DFT results

Crystal	Symmetry	Theory	Density [g/cc]	Energy relative to competing phases [meV per atom]	Cohesive energy [eV/atom]
NbIBr2Cl	Immm	r²SCAN+rVV10	4.56	26	3.57